1. O-vacancy center (2 adjacent O exchanged for 2 N) near the interface in model 2 of the all-amorphous SiO2-on-InGaZnO4 heterostructure, 0.5 Å into the amorphous InGaZnO4 from interface 2: HSE06 hybrid DFT (remark: one site in one model; involves a charge at which two N have bonded as N2 or its anion; the defect moves or rebonds away from this site; a nearby site is lower; a lower state of another sort isn't counted; includes a wider rearrangement of the stack; an unsure charge correction; this method missed its lab check) thermodynamic charge-state transition energy (+5/+3) measured from the valence band top of amorphous InGaZnO4 1.49 eV
2. V_O–N complex near the a-Al2O3/a-InGaZnO4 interface, 1.6 Å into the amorphous InGaZnO4 from interface 2: r2SCAN meta-GGA (remark: one site in one model; one charge is only metastable; the glass itself may hold the carrier; includes a wider rearrangement of the stack; an unsure charge correction; the same calculation in HSE06 missed its lab check) thermodynamic charge-state transition energy (+4/+3) measured from the valence band top of amorphous InGaZnO4 1.76 eV, thermodynamic charge-state transition energy (+3/+2) measured from the valence band top of amorphous InGaZnO4 2.17 eV
3. substitutional C on an O site with added F near the amorphous HfO2/amorphous InGaZnO4 interface, 0.9 Å into the amorphous InGaZnO4 from interface 1: HSE06 hybrid DFT (remark: one site in one model; one charge is only metastable; includes a wider rearrangement of the stack; an unsure charge correction; this method missed its lab check) thermodynamic charge-state transition energy (+3/+2) measured from the valence band top of amorphous InGaZnO4 4.56 eV